Computed values

Within RPBE//r2SCAN+rVV10, acetic acid adsorbed on W (110), bare (surface cell area 1.13 nm²) (remark: not checked against measurements; the adsorbed molecule has a nearly broken bond) is found to have a molecular adsorption energy (negative if bound) of -0.62 eV.
Within r2SCAN+rVV10, tetrakis(tert-butoxo)hafnium adsorbed on a full inhibitor layer of trimethoxy(propyl)silane (bound by Si(nPr)(OMe)3 → SiC6H15O3* + ½ H2; 1.9 per nm²), less one molecule per cell, on Ru (0001), bare (surface cell area 1.57 nm²) (remark: not checked against measurements) is found to have a molecular adsorption energy (negative if bound) of -1.26 eV.
Within rev-vdW-DF2//r2SCAN+rVV10, MoOCl4 adsorbed on a full inhibitor layer of bis(dimethylamino)dimethylsilane (bound by SiMe2(NMe2)2 + H* → SiC4H12N* + C2H7N; 2.1 per nm²), less one molecule per cell, on amorphous SiO2 with 4.1 OH per nm² (1.45 nm² cell) (remark: not checked against measurements; one patch of a glass that a learned potential made; the adsorbed precursor is ionized, so this holds only at about one per cell; the reference layer relaxed to a lower form; the slab has a lower form) is found to have a molecular adsorption energy (negative if bound) of -0.64 eV.
Mo(CO)6 adsorbed on a full inhibitor layer of CF3COOH (bound by CF3COOH + NH2* → C2O2F3* + NH3; 3.4 per nm²) on amorphous Si₃N₄, surface groups: 4.3 NH₂/nm² + 4.3 NH/nm² (surface cell area 1.16 nm²) was studied in rev-vdW-DF2//r2SCAN+rVV10 (remark: not checked against measurements; one patch of a glass that a learned potential made; the slab has a lower form), where its molecular adsorption energy (negative if bound) equals -0.40 eV.
Within HSE06-D3(BJ)//r2SCAN+rVV10, MoO2Cl2 adsorbed on a full inhibitor layer of ethanol (bound by EtOH + OH* → C2H5O* + H2O; 5.4 per nm²) on amorphous Al₂O₃ film surface with an areal OH density of 7.2/nm² (surface cell area 1.11 nm²) (remark: not checked against measurements; one patch of a glass that a learned potential made; the slab has a lower form) is found to have a molecular adsorption energy (negative if bound) of -0.94 eV.